Q: What does r2SCAN with HSE06 band edges give for a K-on-Be substitution (KBe) in bromellite (beryllia) (each chemical potential set to the energy per atom of the pure element) (remark: not converged with the cell's size; not checked against measurements)?
A: The defect formation energy with E_F halfway between the VBM and CBM is 7.55 eV and the most stable charge state with the Fermi level at midgap is -1 e.

Q: What does RPBE ΔSCF on r2SCAN+rVV10 geometries give for a Br atom (in Br4Ti; bonded to Ti, and to 3 Mo of the surface; one of 2 alike) of reacted TiBr4 (split into Br2Ti (on Mo) and 2 × Br (on Mo)) on bare Mo(110) (coverage 0.89 per nm²) (remark: its lab check passed, but had no case like this; other products may be lower)?
A: The BE(Br 3d5/2) relative to the Fermi edge with single-line experimental calibration is 69.91 eV.

Q: What does PBEsol ΔSCF on r2SCAN geometries give for the vacancy–Te complex (VAs–TeAs) in CuAu-I ordered GaInAs2 (In and Ga in alternate (001) planes (the real alloy is mostly random), charge +2, atom: In with 2 As at 2.70 to 2.76 Å, 1 Te at 2.93 Å and 1 In at 3.05 Å, 1.9 Å from the defect) (remark: such values missed their lab check, which had only other elements; one k-point can split like atoms by about 0.3 eV)?
A: The In 3d core-electron binding energy shift (ΔCEBE) relative to the pristine lattice is 0.47 eV.

Q: What does LAK on r2SCAN geometries give for GaSb (F-43m) with Sn on 1.56% of the Ga sites (2.7×10²⁰ cm⁻³) (periodic array of neutral dopants, at the undoped r2SCAN+rVV10 lattice, no spin-orbit coupling) (remark: the same calculation in HSE06 missed its lab check)?
A: The Burstein–Moss shift of the undoped host at the same electron concentration in the rigid-band approximation is 0.387 eV, the optical mass for the same number of electrons added to the frozen bands of the undoped host is 0.162 mₑ and the unscreened plasma energy of the undoped host in the rigid-band approximation at the same electron concentration is 1.53 eV.

Q: What does r2SCAN give for an H on metal at an O vacancy holding one H (charge -1; with two electrons trapped on metals) in amorphous In-Zn oxide (In:Zn = 1:1) (remark: such values missed their lab check, which had only other elements; a learned potential made the glass; most sites may ionize in a larger cell; some sites aren't minima in HSE06; most sites are probably less stable than at charge +1)?
A: The average of abs(C_Q) for hydrogen-2 over the 6 sites where it is bound to 2 Zn is 0.053 MHz.

Q: What does rev-vdW-DF2 on r2SCAN+rVV10 geometries give for the reaction Si-C + CH3OH → Si-OCH3 + H-C of one molecule with one Si-C bond in hydrogenated amorphous silicon carbide (SiC:H) with 42% H (modelled as Si40C44H60) (at one 1.86 Å bond picked as typical, with the attacked Si bonded to 1 H and 3 C, and the leaving C to 4 Si at angles of 95°, 104° and 109° to the bond) (remark: not checked against measurements; the glass is a bond-switching model)?
A: The ΔE(free molecule + empty glass → pre-reaction complex) is 0.61 eV.

Task: estimate the RPBE ΔSCF on r2SCAN+rVV10 geometries result for a Mo atom (bonded to 4 N, and to Ru of the surface) of intact adsorbed Mo(NtBu)2(NMe2)2 on bare Ru(0001) (coverage 0.63 per nm²) (remark: not checked against measurements; partly dissociated, with a bond stretched by over 18%; less sure for a transition metal in a compound).
Answer: core-level Mo 3d5/2 binding-energy shift (relative to Mo bonded to 4 N in gaseous Mo(NtBu)2(NMe2)2, after adding the adsorbate-free surface's work function) -1.31 eV

Q: What does ωB97M-V with measured sublimation enthalpies give for the reaction Cu(acac)2(g) + 3 O3(g) → Cu(s) + 2 CH3C(O)CHO(g) + 2 CH2CO(g) + 3 O2(g) + H2O(g) (acac: acetylacetonate) (remark: this method missed its lab check)?
A: The ΔH(298 K) of reaction is -7.59 eV.

Q: What does HSE06//r2SCAN+rVV10 give for adatom–rest-atom Si(111)(2×2) dosed from the pristine state to 5.9 adsorbed HF per nm² (surface unit cell of 1.53 nm²) (remark: a rebuilt layer, which a real surface needn't reach; r2SCAN+rVV10 missed its lab check on level shifts)?
A: The highest occupied state of the slab's upper half relative to the vacuum level is -6.06 eV and the conduction band edge of the slab's upper half on the absolute (vacuum) scale is -4.35 eV.

Q: What does RPBE on rescaled r2SCAN geometries give for a free-standing 2.28 nm thick (112) film of Al3Ti in I4/mmm (D022 structure, 10 atomic layers, 300 K, current along [1-10]) (remark: not checked against measurements; functionals differ widely on its moments)?
A: The ballistic conductance per width G/W at -0.2 eV relative to the Fermi level is 10.2 G₀/nm, the ballistic conductance per width G/W at -0.1 eV relative to the Fermi level is 9.75 G₀/nm, the ballistic conductance per width G/W at +0.1 eV relative to the Fermi level is 8.16 G₀/nm and the ballistic conductance per width G/W at +0.2 eV relative to the Fermi level is 8.38 G₀/nm.

Q: What does RPBE//rev-vdW-DF2 give for the reaction HCl* + O* → OH* + Cl* on Si-terminated ZrSi2(021) (axes c < a < b)?
A: The activation energy E_a (reference: reactants adsorbed separately) is 0.06 eV.

Task: estimate the r2SCAN result for the H–H complex (H_i–H_i) in zinc-blende boron nitride (charge 0, C3v symmetry, local vibrational mode: the highest of 3, mainly a stretch of N-H).
Answer: harmonic vibrational wavenumber 3814 cm⁻¹, harmonic wavenumber with deuterium substituted for both of the defect's hydrogen atoms 2767 cm⁻¹ and harmonic frequency ω with nitrogen-15 substituted for one nitrogen-14 atom at a distance of 0.99 Å from the defect's hydrogen 3808 cm⁻¹

Q: What does ωB97X-D3(BJ) give for the protonolysis reaction MoBr4 + HN(CH3)2 → Mo(N(CH3)2)Br3 + HBr in the gas phase?
A: The reacting Mo-Br bond length in reactant 1 is 2.36 Å, the Mayer's bond order for the reacting molybdenum-bromine bond in the first-listed reactant is 1.17, the Hirshfeld stockholder charge of the first reactant's molybdenum atom is 0.49 e, the R_H–N (reacting bond in reactant 2) is 1.01 Å and the Mayer bond index for the H-N bond that reacts in the second reactant is 0.98.

Q: What does rev-vdW-DF2 give for IrF on Ir(111) with 23.3 preadsorbed B atoms per nm² (1.03 nm² surface supercell) (remark: the surface itself rearranges; the search may have missed a lower arrangement of the layer)?
A: The smallest bond length between Ir of the adsorbate and B of the surface is 2.01 Å and the d(Ir–F) in the adsorbate is 1.92 Å.

Task: estimate the rev-vdW-DF2 result for Al(acac)(CH3)2 → Al(CH3)2 + acac, all adsorbed on Rh(100) (acac: acetylacetonate) (remark: this method puts whole depositions too far uphill).
Answer: surface reaction energy ΔE, each adsorbate in its own cell 0.65 eV

Task: estimate the PBEsol on HSE06 geometries result for the Fe–B complex (FeGa–BGa) in gallium(III) nitride (charge +1, spin 3, about C1 symmetry, nucleus: Ga with 4 N at 1.93 to 1.95 Å, 5.5 Å from the atom with the most spin) (remark: a state with opposed spins is lower; not HSE06's ground state).
Answer: ⁶⁹Ga nuclear quadrupole coupling eQV_zz/h 11.2 MHz and atomic spin population (Voronoi partitioning) -0.001 electrons